r2SCAN+rVV10 run on bare Ru(0001) surface, Cl atom (bonded to 3 Ru of the surface; one of 2 alike) of reacted GaCl3 (split into ClGa (on Ru) and 2 × Cl (on Ru)), θ = 0.99 nm⁻² (remark: other products may be lower) finished: distance from adsorbate Cl to the bonded surface Ru atom = 2.47 Å, z − z(top heavy atom of the adsorbate-free surface) = 1.9 Å
r2SCAN+rVV10 run on bare RuAl(110), Cl atom (bonded to Ru of the surface) of intact adsorbed SnCl4, coverage 1.00 per nm² (remark: partly dissociated, with a bond stretched by over 18%; at best metastable, as a reacted form is lower) finished: distance from adsorbate Cl to the bonded surface Ru atom = 2.38 Å, z − z(top heavy atom of the adsorbate-free surface) = 2.5 Å